fluorinated monoclinic HfO2(-111), with 18.3 F per nm², reaction HfH* + F* + SiH4(g) → HfH2* + SiH3F(g) at a top Hf atom (originally bonded to 6 F; already out on the surface, 6.3 Å from its lattice site), in a rebuilt form of the surface, 1.31 nm² cell by RPBE//r2SCAN+rVV10 (remark: not checked against measurements; includes a rearrangement of the surface; the surface has many rebuilt forms, and lower ones may exist; the surface is metastable, as it has a lower form) -> ΔE$_{rxn}$ for the ligand-uptake step 1.39 eV